Computed values

| formula | space group | method | compression modulus [GPa] |
|---|---|---|---|
| NaLi₃GeO₄ | I4/m | DFT (r2SCAN) | 70 |
| PbPdO₂ | Imma | DFT (r2SCAN) | 96 |
| C₆H₉AsO₆ | R3c | r2SCAN+rVV10 | 12 |
| ScMo₂O₆ | P2₁/c | DFT (r2SCAN) | 222 |
| WNi₈ | I4/mmm | DFT (r2SCAN) | 241 |
| ScTiGe | I4/mmm | DFT (r2SCAN) | 101 |
| Ga₄SbAs₃ | P-43m | r2SCAN+rVV10 | 69 |
| V3Mn4Al | Pmmm | DFT (r2SCAN) | 99 |
| LaAsS | Pnma | r2SCAN+rVV10 | 75 |
| Mn₂₄Fe₅ | Fmm2 | DFT (r2SCAN) | 72 |
| A15 Mo₃Os | - | r2SCAN+rVV10 | 312 |
| ScHf3Si4 | Pm | DFT (r2SCAN) | 145 |